{"formula": "HfCaK2Se4", "sg": "P2/m", "xc": "HSE06", "calculated least direct gap [eV]": 1.70}